DFT results

DFT-PBE run on Heusler VMn2Al, (110) slab, 4.1 Å film (remark: doubtful) finished: magnetic moment per atom = 0.77 μB per atom
optB88-vdW run on bcc Fe in Im-3m finished: magnetic moment per atom = 2.11 μB per atom [measured: saturation moment per atom 2.2 μB (bulk)]
WC run on CoFe in Cmmm, (100) surface, 5.6 Å film finished: magnetic moment per atom = 2.27 μB per atom
DFT-PBEsol run on Co3 V1 in I4/mmm, (100) slab, 5.2 Å film (remark: doubtful) finished: magnetic moment per atom = 0.59 μB per atom
DFT-PBEsol run on Hf3 Mn8 Zr1 in P3m1 finished: magnetic moment per atom = 0.26 μB per atom
DFT-PBEsol run on FeCl2 (ferrous chloride) in R-3m, two-dimensional crystal, 2 layers finished: magnetic moment per atom = 1.33 μB per atom
DFT-PBE run on Au (gold), (111)-oriented film, about 12 Å thick, with Ni for the outermost Au (remark: doubtful) finished: magnetic moment per atom = 0.26 μB per atom
DFT (LDA) run on Fe1 Ni1 in P4/nmm, (110) slab, 7.0 Å film finished: magnetic moment per atom = 1.69 μB per atom
DFT (LDA) run on Cr1 Li2 O3 in Cc, (010) slab, 12.7 Å film finished: magnetic moment per atom = 0.33 μB per atom
hybrid DFT (HSE06) run on Co1 Mn1 O5 Sr2 in P4/mmm finished: magnetic moment per atom = 0.67 μB per atom
DFT-PBE run on PtCrSb2 in P-3m1 finished: magnetic moment per atom = 0.86 μB per atom
PBE+D2 run on rutile VO2 in P42/mnm, (001) surface, 7.0 Å film finished: magnetic moment per atom = 0.20 μB per atom
DFT (r2SCAN) run on Ag1 Cr1 P2 Se6 in C2 finished: magnetic moment per atom = 0.30 μB per atom
DFT-PBEsol run on As1 Cd1 Co1 in P4/nmm, (100) slab, 8.0 Å film finished: magnetic moment per atom = 0.00 μB per atom
DFT (r2SCAN) run on Fe2 Mn1 Ni3 in Pmmm, (110) slab, 4.0 Å film finished: magnetic moment per atom = 2.00 μB per atom
DFT (LDA) run on CaMnBi2 in P4/nmm, (100) surface, 4.6 Å film (remark: not the ground state) finished: magnetic moment per atom = 1.04 μB per atom
DFT-PBE run on dhcp Co in P63/mmc, (0001) surface, 4.0 Å film finished: magnetic moment per atom = 1.68 μB per atom
DFT-PBE run on Cd2 Mn1 S3 in Imm2, (010) slab, 6.0 Å film finished: magnetic moment per atom = 0.83 μB per atom
DFT-PBEsol run on Nb1 O8 Ta2 Ti1 in P-1 finished: magnetic moment per atom = 0.02 μB per atom
DFT (LDA) run on inverse Heusler Mn2RuSi, (110) slab, 4.1 Å film finished: magnetic moment per atom = 2.02 μB per atom
DFT-PBE run on Mn3CuAu2Sn2 in Amm2 finished: magnetic moment per atom = 1.24 μB per atom
DFT-PBEsol run on Co1 Cu1 in C2/m, (100) slab, 4.0 Å film finished: magnetic moment per atom = 0.83 μB per atom
DFT (r2SCAN) run on Fe3Al (triiron aluminide), (110)-oriented film, about 8 Å thick finished: magnetic moment per atom = 1.95 μB per atom
DFT (r2SCAN) run on VSe2 (vanadium diselenide) in P-3m1 (remark: not the ground state) finished: magnetic moment per atom = 0.34 μB per atom